formula	symmetry	theory	remark	mixing enthalpy with respect to I-4m2 Zr2PbSiO8 and I-4m2 Hf2PbSiO8 [meV per atom]
tetragonal HfZrPbSiO8	I-4m2	MACE-MPA-0+D3(BJ) (machine-learned potential)	doubtful: the cell and its end members may not have kept one structure	0.537